Computed values

We ran r2SCAN+rVV10 with HSE06 band edges on InGaN2(110) [wurtzite (10-10)] with a BaSiO3(001) overlayer and found that its ΔEv (film relative to the substrate) is -2.17 eV and its ΔEc (film relative to the substrate) is 2.69 eV.
We ran r2SCAN+rVV10 with HSE06 band edges on YPO4(100) with a GdVO4(100) overlayer (remark: 4f levels left out) and found that its ΔEv (film relative to the substrate) is -0.08 eV and its ΔEc (film relative to the substrate) is -3.49 eV.
We ran r2SCAN+rVV10 with HSE06 band edges on MgGeP2(110) with a Ca3AsN(100) overlayer and found that its ΔEv (film relative to the substrate) is 0.59 eV and its ΔEc (film relative to the substrate) is 0.14 eV.
We ran r2SCAN+rVV10 with HSE06 band edges on F-43m CdSe(110) on Pnma GeS(100) and found that its ΔEv (film relative to the substrate) is -0.82 eV and its ΔEc (film relative to the substrate) is -1.12 eV.
We ran r2SCAN+rVV10 with HSE06 band edges on PtS(100) with a RbCl(100) overlayer and found that its ΔEv (film relative to the substrate) is -2.93 eV and its ΔEc (film relative to the substrate) is 1.79 eV.
When trigonal SiO2(10-10) with a c-BN(110) overlayer is calculated with r2SCAN+rVV10 with HSE06 band edges, the ΔEv (film relative to the substrate) is 1.87 eV and the ΔEc (film relative to the substrate) is -0.20 eV.
When I-42d SiO2(100) on I-42d CdSnAs2(110) is calculated with r2SCAN+rVV10 with HSE06 band edges, the ΔEv (film relative to the substrate) is -3.85 eV and the ΔEc (film relative to the substrate) is 3.79 eV.
We ran r2SCAN+rVV10 with HSE06 band edges on ZnGa2O4(100) with a Cu2CdGeTe4(001) overlayer and found that its ΔEv (film relative to the substrate) is 3.25 eV and its ΔEc (film relative to the substrate) is -0.64 eV.
We ran r2SCAN+rVV10 with HSE06 band edges on GeS(100) with a tetragonal PbTiO3(100) overlayer and found that its ΔEv (film relative to the substrate) is -0.99 eV and its ΔEc (film relative to the substrate) is 0.17 eV.
When P42/mnm MgF2(100) on Pnma GeSe(100) is calculated with r2SCAN+rVV10 with HSE06 band edges, the ΔEv (film relative to the substrate) is -6.60 eV and the ΔEc (film relative to the substrate) is 1.70 eV.
We ran r2SCAN+rVV10 with HSE06 band edges on Amm2 BaTiO3(010) on P42/mnm CoF2(100) and found that its ΔEv (film relative to the substrate) is -0.28 eV and its ΔEc (film relative to the substrate) is -1.73 eV.
When NbFeSb(100) with a MgO(100) overlayer is calculated with r2SCAN+rVV10 with HSE06 band edges, the ΔEv (film relative to the substrate) is -2.66 eV and the ΔEc (film relative to the substrate) is 2.78 eV.
When Li2CeN2(0001) with a PtS2(0001) overlayer is calculated with r2SCAN+rVV10 with HSE06 band edges, the ΔEv (film relative to the substrate) is -0.37 eV and the ΔEc (film relative to the substrate) is -1.85 eV.
We ran r2SCAN+rVV10 with HSE06 band edges on CuGaSe2(101) with a KI(110) overlayer and found that its ΔEv (film relative to the substrate) is -1.80 eV and its ΔEc (film relative to the substrate) is 1.55 eV.
When Fm-3m PbS(110) on Pmc21 AlInN2(100) [wurtzite (11-20)] is calculated with r2SCAN+rVV10 with HSE06 band edges, the ΔEv (film relative to the substrate) is 1.44 eV.
When ZrSe2(0001) with a NdNbO4(22-1) overlayer is calculated with r2SCAN+rVV10 with HSE06 band edges (remark: 4f levels left out), the ΔEv (film relative to the substrate) is -2.51 eV and the ΔEc (film relative to the substrate) is 1.83 eV.
We ran r2SCAN+rVV10 with dielectric-dependent hybrid r2SCAN band edges on Ga2AsP(100) [zincblende (110)] with a Si(110) overlayer, fit 3 (remark: this method missed its lab check) and found that its ΔEv (film relative to the substrate) is 0.11 eV and its ΔEc (film relative to the substrate) is -0.62 eV.
We ran r2SCAN+rVV10 with HSE06 band edges on Li2Te(111) with an YCuS2(001) overlayer and found that its ΔEv (film relative to the substrate) is -1.12 eV and its ΔEc (film relative to the substrate) is -1.39 eV.
When I41/a BaMoO4(001) on P63/mmc WSe2(0001) is calculated with r2SCAN+rVV10 with HSE06 band edges, the ΔEv (film relative to the substrate) is -2.93 eV and the ΔEc (film relative to the substrate) is 1.18 eV.
When Pmc21 InGaN2(100) [wurtzite (11-20)] on Pnnm FeAs2(010) is calculated with r2SCAN+rVV10 with HSE06 band edges, the ΔEv (film relative to the substrate) is -0.49 eV and the ΔEc (film relative to the substrate) is -0.22 eV.
When MgF2(101) with a SrCaSn(100) overlayer is calculated with r2SCAN+rVV10 with HSE06 band edges, the ΔEv (film relative to the substrate) is 7.77 eV and the ΔEc (film relative to the substrate) is -1.24 eV.
We ran r2SCAN+rVV10 with HSE06 band edges on AlAs(110) with a CuAlSe2(110) overlayer and found that its ΔEv (film relative to the substrate) is -0.22 eV.
When PbF2(110) with a SiC(110) (F-43m) overlayer is calculated with r2SCAN+rVV10 with HSE06 band edges, the ΔEv (film relative to the substrate) is 3.47 eV.
We ran r2SCAN+rVV10 with HSE06 band edges on Nd2O2Te(103) with a ZnAs2(010) overlayer (remark: 4f levels left out) and found that its ΔEv (film relative to the substrate) is -0.35 eV and its ΔEc (film relative to the substrate) is -1.65 eV.